Computed values

Compound	Symmetry	System	observed	Theory	Remark	Result
Pb2Sn2S2TeSe	C2/m, #12	-	-	r2SCAN+rVV10	doubtful: it includes the strain energy of another functional's geometry	enthalpy of mixing ΔH_mix from the R-3m end members PbSnSSe and PbSnSTe 12.81 meV per atom
NbVSb4	Cm	Ta substituting for Nb, 1 in 6	-	r2SCAN+SOC	-	density of electronic states g(E) within roughly 0.4 eV on either side of the Fermi level 0.304 states/eV per atom
Pt5In	P-62m	Co substituting for Pt (next to 3 In and 9 Pt), 3.33% Co	-	PBEsol	-	density of electronic states g(E) within roughly 0.4 eV on either side of the Fermi level 0.972 states/eV per atom; near-EF spin polarization -11.94 %; total spin moment per cell 2.963 μ_B; maximum site-projected spin moment 1.985 μ_B
Co7Ga3	C2/m, #12	-	-	PBEsol	-	minimum atomic pair distance r_min 2.370 angstrom
Mo5Si3	C2/c, #15	Ga_Si (next to 8 Mo and 2 Si), 1/12 substitution	-	HSE06	-	ΔE_sub 0.8 eV
Li2NbVSe4	P-6m2, #187	Na_Li, 1/8 substitution	-	HSE06	-	ΔE_sub 0.6 eV
GaBSi4P2	I-4, #82	-	-	mBEEF	doubtful	effective mass of electrons 0.33 m0
PtSnSe	Pca21	-	-	LDA	doubtful: it includes the strain energy of another functional's geometry	formation energy per atom -0.6 eV per atom
Co3Pd	I4/mmm, #139	(100) surface, 7.2 Å thick film	-	TM	-	density of electronic states g(E) within roughly 0.2 eV on either side of the Fermi level 0.885 states/eV per atom; near-EF spin polarization -65.77 %; maximum site-projected spin moment 2.021 μ_B
RhAl3S6	R-3	(11-20) surface, 6.0 Å film	-	PBEsol	-	conduction band minimum below the vacuum level 5.6 eV
Cu2TlAlS4	I-4, #82	-	-	MACE-MPA-0+D3(BJ) (machine-learned potential)	-	cell volume per atom 20 Å³/atom
rutile (TiO2)	-	(110) surface, 13.0 Å thick film	TiO2 (rutile, P42/mnm): mean surface energy = 2.2 J/m² (surface enthalpy)	LDA	doubtful: it includes the strain energy of another functional's geometry	surface energy 0.8 J m-2
Sc4TiIn5	P4/mmm, #123	(110) surface, 4.4 Å thick film	-	r2SCAN	-	magnetization M 0.1 Bohr magnetons per atom
SnGeS2Se2	C2/m	-	-	HSE12	-	calculated bandgap 1.2 eV
KTlHgSnTe4	I222, #23	-	-	PBEsol	-	bulk modulus B 23 GPa
SnGe2Si5	P-42m	neutral Cu interstitial, 32-atom cell, from the pure elements	-	SevenNet-l3i5 (machine-learned potential)	-	formation energy E_f 1.1 eV